Computed values

| compound | space group | case | functional | result |
|---|---|---|---|---|
| Mg2LaAs2 | P-3m1 | - | HSE06 | average DOS within approximately ±0.2 eV of the Fermi level 0.302 states/eV per atom; Hill shear modulus 40.69 GPa; polycrystalline Young's modulus (Hill) 101.3 GPa; elastic stiffness coefficient c11 115.1 GPa; elastic stiffness coefficient c12 40.29 GPa; elastic stiffness coefficient c13 44.19 GPa |
| TiYLa₂ | Pmmm, no. 47 | - | rev-vdW-DF2 | average DOS within approximately ±0.2 eV of the Fermi level 1.449 states/eV per atom; mean magnitude of the group velocity on the Fermi surface 2.774 10⁵ m/s |
| Ni₅ZrAs | P4/mmm, no. 123 | - | AM05 | average DOS within approximately ±0.2 eV of the Fermi level 0.477 states/eV per atom |
| ordered Zr₀.₅Ti₀.₅Te₂ | C2/m, no. 12 | - | LDA (VWN) | average DOS within approximately ±0.2 eV of the Fermi level 0.413 states/eV per atom |
| InZnAgMn | P4mm, no. 99 | uniaxial strain ∥ [110]: -0.75% | AM05 | average DOS within approximately ±0.2 eV of the Fermi level 0.515 states/eV per atom; mean magnitude of the group velocity on the Fermi surface 4.170 10⁵ m/s; highest spin moment of any atom 3.004 μB; strain energy Es 0.234 meV/atom; σ (uniaxial, tension positive) -0.549 GPa |
| Pd₂Na | Fd3̄m, no. 227 | - | MS-PBEl | average DOS within approximately ±0.2 eV of the Fermi level 0.482 states/eV per atom |
| TiTaGe₂Si₂ | Amm2, no. 38 | - | PBEsol | average DOS within approximately ±0.2 eV of the Fermi level 0.511 states/eV per atom; Hill shear modulus 100.8 GPa; polycrystalline Young's modulus (Hill) 248.6 GPa; polarization-averaged intraband plasma energy 4.892 eV; directionally averaged resistivity–mean free path product 11.87 10⁻¹⁶ Ω m²; isotropic Poisson ratio (VRH) 0.233 |
| A15 AuTa₃ | Pm3̄n, no. 223 | - | LDA | average DOS within approximately ±0.2 eV of the Fermi level 1.449 states/eV per atom |
| PbSiC | Cm | - | rev-vdW-DF2 | average DOS within approximately ±0.2 eV of the Fermi level 0.321 states/eV per atom |
| Ti2VSi2 | P4/mbm | +1% uniaxial strain along [110] | BEEF-vdW | average DOS within approximately ±0.2 eV of the Fermi level 0.573 states/eV per atom; strain energy Es 1.186 meV/atom; σ (uniaxial, tension positive) 2.564 GPa |
| MgPd₂Hf | P6₃/mmc, no. 194 | - | GAM | average DOS within approximately ±0.2 eV of the Fermi level 0.661 states/eV per atom |
| Ga₂IrRuLa | I4̄m2, no. 119 | - | SOGGA | average DOS within approximately ±0.2 eV of the Fermi level 0.443 states/eV per atom |